Calculated properties

formula  method  remark  P(CN = 2) for O [%]  P(CN = 3) for O [%]  P(CN = 4) for O [%]  P(CN = 5) for O [%]
a-InWO_x (In:W = 14:1)  r²SCAN  a learned potential made the glass; not checked against measurements  5  36  58  1
amorphous InGaZnO4  r²SCAN  a learned potential made the glass  0  48  51  1